Calculated properties

At the PBEsol level, a HfZrCoAs(100) slab (P2₁/m) (9.9 Å film) shows a workfunction of 4.07 eV.
According to HSEsol+SOC, the (100) surface of Ir2PdSi2 (P4/mbm) (7.0 Å film) has a workfunction of 5.10 eV.
According to PBEsol, a thin (110)-oriented layer of Ir₂CoZn (about 8 Å thick) has a workfunction of 5.16 eV.
At the r2SCAN level, an Y₈Zn₂In(110) slab (C2/m) (4.8 Å film) shows a workfunction of 2.99 eV.
At the HSE06 level, a (110) film of MgSc2Ir (about 9 Å thick (on the ordered crystal's own axes), with Co for the outermost Ir) shows a workfunction of 3.60 eV.
At the optPBE-vdW level, a LaAg₂Zn(11-20) slab (R-3m) (9.1 Å film) shows a workfunction of 3.82 eV.
At the rev-vdW-DF2 level, a Hf₄CN₃(10-10) slab (P-3m1) (13.6 Å film) shows a workfunction of 3.67 eV.
At the HSE06 level, a thin (110)-oriented layer of La₂AuGe (about 10 Å thick (on the ordered crystal's own axes)) shows a workfunction of 2.85 eV.